* TaNbCN (R-3m), +1.2% uniaxial strain along [0001]: PBEsol DOS within ~0.2 eV of E$_{F}$ 0.293 states/eV per atom, E(ε) − E(0) 1.804 meV/atom, σ (uniaxial, tension positive) 4.697 GPa
* Pd2B (Pnnm), +2.25% biaxial strain in the (001) plane: PBEsol DOS within ~0.2 eV of E$_{F}$ 0.272 states/eV per atom, E(ε) − E(0) 10.12 meV/atom, mean in-plane normal stress in the tension-positive convention 5.636 GPa